Within r2SCAN+rVV10, a surface Hf atom (bonded to 6 O and H; 3.0 Å below the adsorbate-free surface's top heavy atom) beside intact adsorbed SiH3Cl on a-HfO$_2$ (6.7 OH/nm²) (coverage 0.84 per nm²) (remark: one small patch, and a learned potential made the glass; at best metastable, as a reacted form is lower) is found to have a shortest Hf–O bond length of 1.99 angstrom, a d$_{max}$(Hf–O) of 2.46 angstrom and a bond length d(Hf-H) of 2.14 angstrom.
Bi at the Al position in Al8SbAs7 (F-43m, #216) (ordered alloy, 16e site, 4 As neighbours at a mean 2.48 Å) was studied in hybrid DFT (HSE06), where its lowest thermodynamically stable charge state equals 0.00 e.
Within ωB97X-D3(BJ), the gas-phase oxidative addition Rh(acac)(cod) + N2H4 → Rh(acac)(NH2)2(cod) (acac: acetylacetonate, cod: 1,5-cyclooctadiene) is found to have a length of the broken N–N bond at the product geometry of 2.71 angstrom, a bond order (Mayer) of the cleaved nitrogen–nitrogen bond in the reaction product of 0.00, a Rh-N bond distance in the product (shorter new bond) of 1.99 angstrom, a Mayer bond order of the shorter newly formed Rh-N bond in the product of 0.99, a r(Rh–N) of the longer newly formed bond in the product of 2.03 angstrom and a longer new Rh-N bond in the product, Mayer bond order of 1.04.
A Be–Mg defect pair (BeGa–MgGa) in β-gallium sesquioxide (C2/m) (charge -1, spin 1/2, on the Ga site with 4 O at a mean 1.84 Å and the Ga site with 6 O at a mean 2.00 Å, about C1 symmetry, nucleus: Ga with 4 O at 1.83 to 1.86 Å, 3.53 Å from the atom with the most spin) was studied in PBEsol on HSE06 geometries, where its ⁶⁹Ga quadrupole coupling constant equals -17.9 MHz and its spin-up minus spin-down electron count in the atom's Voronoi cell equals -0.001 electrons.
TaCl5 adsorbed on fluorinated rutile TiO2(110), with 5.2 terminal F and 5.2 bridging F per nm² (coverage 0.87 per nm², intact) was studied in r2SCAN+rVV10 (remark: the surface is metastable, as it has a lower form), where its distortion energy of the surface on adsorption equals 0.21 eV, its E$_{def}$(adsorbate) equals 0.32 eV, its E$_{int}$ between the deformed adsorbate and surface equals -1.27 eV, its E$_{ads}$,nl (nonlocal dispersion part of the adsorption energy) equals -0.50 eV, its change in zero-point energy upon adsorption equals 0.02 eV and its highest harmonic ν̃ of the adsorbate equals 411 cm-1.
the reaction MoF5* + SiI3* → MoF4* + SiFI3* on Si-terminated Mo5Si3(110) was studied in RPBE//rev-vdW-DF2, where its activation barrier from reactants adsorbed at infinite separation equals 0.64 eV.
Within ωB97M-V/SMD//B3LYP-D4, the splitting of the Si–N linkage of Si(OSiH$_3$)$_2$(NH$_2$)-NHSiH$_3$ (a molecular model of silicon oxynitride) by the H$_2$PO$_4$⁻ anion in aqueous media (3 further explicit waters, etchant at 1 mol/L, an alternative to the lowest path found, associative path) (remark: this method missed its lab check; ωB97M-V's Si-N barriers are far below those from measured etch rates) is found to have a ΔG‡(25 °C, largest rise from reactants or any earlier minimum) of 41.6 kJ mol⁻¹.
Within ωB97M-V//ωB97X-D3(BJ), the product complex of the gas-phase abstraction Pt(CH3)3Cp + F → Pt(CH2)(CH3)2Cp + HF (doublet) (remark: not checked against measurements) is found to have an enthalpy relative to the separated reactants at 298 K of -174.5 kJ mol⁻¹.
Within a mean-field microkinetic model on optB88-vdW//rev-vdW-DF2 (worse than guessing on published processes), thermal ALD of RuAl on Al/Ru-terminated RuAl(110) from Ru(acac)2(CO)2, then Al(CH3CH(CH2)CH3)3 (doses: 10 Pa for 2 s then 100 Pa for 10 s, with 5 s purges, acac: acetylacetonate) (remark: this model missed its lab check; the model has no sink for the precursor's carbon, so any that stays limits growth; the cycles deposit an excess of the co-reactant's metal, with solid Al2O3 favoured; not yet steady) is found to have a net Al GPC at 300 °C of 1.8 atoms/nm² and a net Ru GPC at 300 °C of 0.00 atoms/nm².
Within r2SCAN+rVV10, Mo on a Si site at the Si-terminated CoSi$_2$(111)/bilayer graphene coincidence interface (one solute atom per 1.10 nm², matched at 3:7 surface cells, rotated by 10.9°, graphene strained by 0.1% and 0.1%) (remark: not checked against measurements; an idealized interface, with no sites tried inside the graphene) is found to have an E$_{FS}$^seg, bulk CoSi$_2$ substitutional site to CoSi$_2$ fracture surface (negative if bound) of -0.24 eV.
Within r2SCAN with semicore states, an O atom (bonded to 1 In, 1 Ga and 1 Zn at 1.82 to 2.12 Å) in amorphous multicomponent oxide with In, Ga and Zn cations in a mole ratio of 2:1:3 (defect-free, quenched sample 7) (remark: such values missed their lab check; a learned potential made the glass) is found to have a nuclear quadrupole coupling constant C_Q of ¹⁷O of 5.43 MHz.
orthorhombic HfSi$_2$ (hafnium disilicide) (Cmcm) (C49 structure, axes c < a < b, in tension along [010], other stresses relaxed) was studied in DFT (r2SCAN), where its initial modulus of elasticity equals 161 GPa.
atomic nitrogen on Ru(0001) with a preadsorbed 1,3-CHD coverage of 1.9 nm⁻² (1.59 nm² cell, chd: 1,3-cyclohexadiene) was studied in r2SCAN+rVV10//rev-vdW-DF2 (remark: the same calculation in rev-vdW-DF2 missed its lab check on clean surfaces), where its formation energy with NH$_3$(g) and H$_2$(g) as reference states equals -0.19 eV.
Substitutional Pd on the Mg site (PdMg) in cubic MgZn$_3$Se$_4$ (P-43m) (an ordered alloy) was studied in r2SCAN with HSE06 band edges (remark: such peaks were too low in GaN), where its luminescence peak if a centre of charge -1 captures a hole radiatively equals 1.28 eV.
Within r2SCAN ΔSCF, B on N's site next to Mg on B's site in h-BN (P63/mmc) (at the measured lattice, charge +1, atom: B with 2 N at 1.45 to 1.46 Å, 1.5 Å from the defect) (remark: such values missed their lab check, which had only other elements) is found to have an E$_B$(B 1s) − E$_B$(B 1s, perfect crystal) of -0.46 eV, a B 1s BE shift due to initial-state effects, relative to the perfect lattice of 0.84 eV and a screening contribution to the B 1s binding-energy shift with respect to the pristine crystal of -1.30 eV.
A W atom (in C8H20N3W; bonded to 3 N, and to N of the surface) of the adsorbed product of the step N-W(NtBu)2(NMe2)* + NH3 → N-W(NtBu)2(NH2)* + HNMe2 (earlier: W(NtBu)2(NMe2)2 binds at N-H and loses NMe2 as HNMe2) on β-Si$_3$N$_4$(0001) slab terminated by 6.0 NH$_2$ and 6.0 NH per square nanometer of surface (coverage 0.67 per nm²) was studied in r2SCAN on r2SCAN+rVV10 geometries (remark: the product may have lower forms), where its ground-state QTAIM charge of W equals 2.46 e, its atoms-in-molecules (AIM) charge on W with the core vacancy present and its charge counted equals 2.20 e and its adsorbate Bader electron gain in the core-hole state (overstates charge transfer) equals 0.33.
A Ta atom (in C8H24N4Ta; bonded to 4 N, and to O of the surface) of the adsorbed product of the step O-H* + Ta(NMe2)5 → O-Ta(NMe2)4* + HNMe2 on hydroxylated bixbyite In2O3(111), with 3.4 bridging OH per nm² (coverage 0.56 per nm²) was studied in HSE06 ΔSCF on r2SCAN+rVV10 geometries (remark: its lab check passed, but had no case like this; its calibration, in a metal, may not carry over; the product may have lower forms; less sure for a transition metal in a compound), where its BE(Ta 4f7/2) relative to E$_{vac}$ of the surface prior to adsorption (single-line experimental calibration) equals 29.33 eV.
Within hybrid DFT (HSE06), substitutional Sb on the Y site (SbY) in cubic yttrium sesquioxide (charge -3, spin 1/2, on the Y site with 6 O at a mean 2.28 Å, about C2 symmetry, nucleus: Y with 6 O at 2.19 to 2.35 Å, 5.85 Å from the atom with the most spin, mean of 2 alike) (remark: this charge is never the stable one; the isotropic part lacks core polarization) is found to have a ⁸⁹Y isotropic hyperfine coupling constant of -4.06 MHz and an Y-89 axial HFCC b (A∥ = a$_{iso}$ + 2b) of -0.20 MHz.
gaseous CrS2 (name: chromium disulfide) was studied in binary-encounter-Bethe (BEB) theory on G0W0 levels//ωB97X-D3(BJ) (remark: not checked against measurements; spin-contaminated), where its total electron impact ionisation cross-section at 10 eV equals 0.179 Å², its total electron impact ionisation cross-section at 12 eV equals 1.31 Å², its total electron impact ionisation cross-section at 15 eV equals 3.44 Å², its total electron impact ionisation cross-section at 20 eV equals 6.11 Å², its total electron impact ionisation cross-section at 30 eV equals 9.48 Å² and its total electron impact ionisation cross-section at 50 eV equals 11.7 Å².
the first transition state in the aqueous cleavage of the Ti-N bond of Ti(OH)3-NHTi(OH)3 (a cluster model of the oxidised surface of a nitride of Ti) by H3PO4 (3 further explicit waters, etchant at 1 mol/L, a path on which the metal first binds the new group; at this point: Ti-O forms) was studied in B3LYP-D4/C-PCM, where its imaginary frequency magnitude equals 64 cm-1, its bond-forming Ti–O distance equals 2.793 angstrom and its bond angle between the attacking and departing groups equals 85 deg.
The reaction Si2H6(g) → SiH3* + SiH3* (dissociative adsorption; SiH3 goes to the In atom and SiH3 to the P atom) at two top atoms that face each other across a trough (bare In and bare P) on clean (110) surface of InP (1.47 nm² cell) was studied in transition-state theory on rev-vdW-DF2//r2SCAN+rVV10 (remark: r2SCAN+rVV10 missed its lab check on barriers), where its log10(r/s⁻¹) per free site from the gas at 1 Torr and 400 °C equals -1.0, its log10(r/s⁻¹) per free site from the gas at 1 Torr and 550 °C equals -0.5, its log10(r/s⁻¹) per free site from the gas at 1 Torr and 700 °C equals -0.1, its decadic logarithm of the unimolecular rate constant (s⁻¹) for reaction of the adsorbed complex at 400 °C equals 5.4, its decadic logarithm of the unimolecular rate constant (s⁻¹) for reaction of the adsorbed complex at 550 °C equals 6.5 and its decadic logarithm of the unimolecular rate constant (s⁻¹) for reaction of the adsorbed complex at 700 °C equals 7.3.
Within DFT (r2SCAN), S trapped at a vacancy of Al in Ni2Al3 (P-3m1) (the lowest of the inequivalent Al sites) (remark: not checked against measurements; the lowest interstitial has a host atom off its site, which may take a high barrier to reach; in the undisturbed crystal it would dissolve less, bind to vacancies more strongly and perhaps move faster; includes the vacancy's move to another kind of site) is found to have a common logarithm of the vacancy content per matrix atom that puts half of the S in S–vacancy complexes at 100 °C of -40.7, a common logarithm of the vacancy content per matrix atom that puts half of the S in S–vacancy complexes at 400 °C of -22.8 and a common logarithm of the vacancy content per matrix atom that puts half of the S in S–vacancy complexes at 800 °C of -14.5.
the aqueous cleavage of the Ti-N bond of Ti(OOH)(OH)2-NHTi(OH)3 (a cluster model of titanium nitride in peroxide) by HF2⁻ (3 further explicit waters, etchant at 1 mol/L, a path on which the metal first binds the new group) was studied in ωB97M-V/C-PCM//B3LYP-D4 (remark: this method missed its lab check; includes the metal's uptake of water; the metal may hold too few waters; forms with a further bridge, which can be much lower, were left out), where its free energy of the pre-reaction complex with respect to the isolated reactants at 25 °C equals -17.7 kJ mol⁻¹, its ΔG$_{TS1}$ relative to the sum of the isolated reactants (Ti–F bond making, T = 25 °C) equals -14.4 kJ mol⁻¹, its intermediate free energy referenced to the free reactants (bond not yet broken, entering group other than water bonded to the metal, 25 °C) equals -55.0 kJ mol⁻¹ and its ΔG of the product complex vs. separated reactants (25 °C) equals -123.9 kJ mol⁻¹.
Within r2SCAN+rVV10, a surface In atom (bonded to 3 As, and to Cl of the adsorbate; 0.5 Å below the adsorbate-free surface's top heavy atom) beside intact adsorbed MoO2Cl2 on bare In0.5Ga0.5As(110) (coverage 0.69 per nm²) (remark: the alloy is an ordered stand-in) is found to have a shortest In–As bond length of 2.60 angstrom, a d$_{max}$(In–As) of 2.63 angstrom and an In(surface)-Cl(adsorbate) bond distance of 2.77 angstrom.